compound & case & functional & remark & result \\
\hline
glassy GeSe & reaction Ge-Ge + HF → Ge-F + H-Ge of one molecule with one Ge-Ge bond, breaking one 2.59 Å bond picked to give a low-energy transition state, where the target Ge bonds to 2 Se and 1 Ge and the outgoing Ge to 3 Se and 1 Ge, making angles of 107°, 116° and 122° with the bond being broken & transition-state theory on r²SCAN+rVV10 & not checked against measurements; a learned potential made the glass; no tunnelling or back reaction & pre-exponential factor including the ZPE term at 25 °C (log10 of the value in s⁻¹) 13.7; base-10 logarithm of the unimolecular rate constant in s⁻¹ for reaction of the pre-reactive complex at 400 °C 8.6; decadic logarithm of the rate in s⁻¹, normalised per bond, with the dissolved molecules in equilibrium with 1 bar of gas at 400 °C 2.7; pre-exponential factor including the ZPE term at 400 °C (log10 of the value in s⁻¹) 13.8; base-10 logarithm of the unimolecular rate constant in s⁻¹ for reaction of the pre-reactive complex at 900 °C 10.8; decadic logarithm of the rate in s⁻¹, normalised per bond, with the dissolved molecules in equilibrium with 1 bar of gas at 900 °C 4.7 \\
hydrogenated amorphous silicon carbide (SiC:H) with 42% H (modelled as Si40C44H60) & reaction Si-C + HCl → Si-Cl + H-C of one molecule with one Si-C bond, at one 1.9 Å bond picked for a low transition state, with the attacked Si bonded to 4 C, and the leaving C to 4 Si at angles of 84°, 104° and 136° to the bond & transition-state theory on r²SCAN+rVV10 & not checked against measurements; the glass is a bond-switching model; the highest of 2 saddles; rough, as the saddle's unstable mode wasn't resolved; no tunnelling or back reaction & pre-exponential factor including the ZPE term at 900 °C (log10 of the value in s⁻¹) 12.2 \\
amorphous As2Se3 & reaction Se-Se + H2 → Se-H + H-Se of one molecule with one Se-Se bond, at one 2.37 Å bond picked as typical, with the attacked Se bonded to 1 Se and 1 As, and the leaving Se to 1 Se and 1 As at an angle of 101° to the bond & transition-state theory on r²SCAN+rVV10 & not checked against measurements; a learned potential made the glass; other bonds change too; no tunnelling or back reaction & pre-exponential factor including the ZPE term at 900 °C (log10 of the value in s⁻¹) 11.6 \\